Simulation summary

Q: What does r2SCAN ΔSCF give for a Cl_O-La_Zr pair in monoclinic ZrO2 (charge 0, on the O site with 3 Zr at 2.05 to 2.16 Å, atom: Cl with 3 Zr at 2.46 to 3.00 Å, 10 O at 2.60 to 3.13 Å and 1 La at 2.80 Å, part of the defect) (remark: such values missed their lab check, which had only other elements)?
A: The Cl 2p core-level shift with respect to Cl_O in the +1 charge state is -0.29 eV, the initial-state contribution to the Cl 2p core-level shift relative to substitutional Cl on the O site in charge state +1 is -0.29 eV and the final-state component of the Cl 2p CLS (vs. Cl_O with q = +1) is 0.00 eV.

Q: What does r2SCAN ΔSCF give for B on Si's site next to Cl on C's site in 4H-SiC (P63mc) (4H polytype, charge +2, on the Si site with 4 C at 1.88 to 1.89 Å and the C site with 4 Si at 1.88 to 1.90 Å, atom: Cl with 3 Si at 2.24 to 2.25 Å and 1 B at 2.37 Å, part of the defect) (remark: such values missed their lab check, which had only other elements)?
A: The Cl 2p core-level shift with respect to Cl_C in the +3 charge state is -0.70 eV, the initial-state contribution to the Cl 2p core-level shift relative to substitutional Cl on the C site in charge state +3 is -0.77 eV and the final-state component of the Cl 2p CLS (vs. Cl_C with q = +3) is 0.07 eV.